MnCo5Zn6 in Cmmm by optPBE-vdW → magnetic moment 0.5 μB/atom
Sr2LaFe3O9 in P-3m1, +0.5% biaxial strain in the (0001) plane by r2SCAN → magnetic moment 0.8 μB/atom
MnGaGe in P4/nmm, +3.6% biaxial strain in the (001) plane by PBEsol → magnetic moment 0.5 μB/atom [experiment: unstrained MnGaGe (Cu2Sb type, P4/nmm): saturation moment per atom 0.553 μB]
Mn2VO5 in C2/c by PBE+U → magnetic moment 1.1 μB/atom